Calculated properties

Ga8N5P3 (space group No. 156) by DFT-r2SCAN => calculated HOMO-LUMO gap 0.000 eV
TaRuCo2 (space group I4/mmm), (100) surface, 7.4 Å film by DFT-PBEsol => calculated band gap 0.0 eV
CdSnBi2 (space group I-42d), neutral Cd vacancy, 32-atom cell by DFT-r2SCAN (remark: doubtful) => electronic DOS in a window of about ±0.4 eV centered on the Fermi energy 0.347 states/eV per atom
InPd3 (space group No. 59), (1 0 0) facet, 6.9 Å film by r2SCAN+SOC => calculated band gap 0.0 eV
rutile O2Ti (space group No. 136), (1 1 0) facet, 9.8 Å film by DFT-HSE06 => calculated minimum direct band gap 2.821 eV [observed: bulk O2Ti (rutile, P42/mnm): smallest direct gap 3.2 eV]
Cu2S4Tl2Zr (space group No. 12), neutral S-on-Cu antisite defect (SCu), 27-atom cell by DFT-PBEsol (remark: doubtful) => net μ_spin per cell 0.378 μ_B, largest atomic spin magnetic moment 0.034 μ_B
ordered Ga0.2Al0.8P0.8As0.2 (space group No. 8) by DFT-PBEsol => calculated minimum direct band gap 1.721 eV
Ca3Ga3Ge2Mn (space group No. 189) by PBEsol+DMFT => largest screened d-shell local moment in the paramagnetic phase 3.397 μ_B, instantaneous d-shell moment (maximum over sites) 3.547 μ_B
Ba2NiO6U (space group No. 225), O-site Cl (ClO), 1 in 18 by DD-RSH-CAM (remark: doubtful) => calculated largest Eg near the Fermi energy 3.720 eV
ordered Hg0.2Zn0.8Se0.4S0.4Te0.2 (space group No. 6) by DFT (LDA) (remark: doubtful: it includes the strain energy of another functional's geometry) => E_f -0.6 eV atom⁻¹
ordered W0.5Mo0.5SeTe (space group No. 8), freestanding sheet, 2 layers by r2SCAN+D3(BJ) (remark: doubtful) => reciprocal of the direction-averaged inverse hole effective mass 0.508 m_e
InNOZn (space group No. 26), (0 1 0) facet, 5.8 Å film by r2SCAN+D4 (remark: doubtful: the cells may differ in a second way, such as a distortion that only some of them made, so their differences needn't come from the stated change) => E_vac − E_CBM 4.4 eV
In2Lu6O (space group No. 225) by DFT-PBEsol => E_f -0.9 eV atom⁻¹
O8Sc2V3 (space group No. 12) by DFT-PBEsol => E_f -2.9 eV atom⁻¹
Cd2SeTe2Zn (space group No. 119), (1 0 0) facet, 6.6 Å film by DFT-HSE06 => ionization potential (IP) 5.7 eV
O8Ti3W (space group No. 25), neutral O vacancy (VO) (site 4 of 6), 24-atom cell by r2SCAN+rVV10 (remark: doubtful: the average over energy may be far from the value at the Fermi level itself, and can even change the other way) => electronic DOS in a window of about ±0.4 eV centered on the Fermi energy 0.319 states/eV per atom